- (2×1)-reconstructed Si(100) surface with one Si–NH$_2$ and one Si–H per dimer, all Si–NH$_2$ on the same side of the row, Si atom (in C3H9Si; bonded to 3 C, and to N of the surface) of the adsorbed product of the step N-H* + SiMe3(NMe2) → N-SiMe3* + HNMe2, adsorbed at an areal density of 0.85/nm²: r²SCAN ΔSCF on r²SCAN+rVV10 geometries (remark: its lab check passed, but had no case like this; the product may have lower forms) silicon 2p3/2 ionisation energy referred to the adsorbate-free surface's vacuum level after calibration against a single measured line 104.80 eV, Si 2p3/2 relative binding energy (substrate line set to zero) 1.55 eV, initial-state part of BE(Si 2p3/2) − BE(substrate Si 2p3/2) -0.16 eV, core-hole screening contribution to the Si 2p3/2 BE shift relative to the substrate signal 1.71 eV
- α-cristobalite SiO$_2$(101) surface with 4.9 single silanol groups per nm², surface Si atom (bonded to 3 O, and to S of the adsorbate; 1.2 Å below the adsorbate-free surface's top heavy atom) beside adsorbed atomic S, adsorbed at an areal density of 0.61/nm²: HSE06 ΔSCF on r²SCAN+rVV10 geometries (remark: its lab check passed, but had no case like this; at best metastable, as a reacted form is lower; a bond of the surface opens) silicon 2p3/2 ionisation energy referred to the adsorbate-free surface's vacuum level after calibration against a single measured line 108.27 eV, Si 2p3/2 relative binding energy (substrate line set to zero) -0.42 eV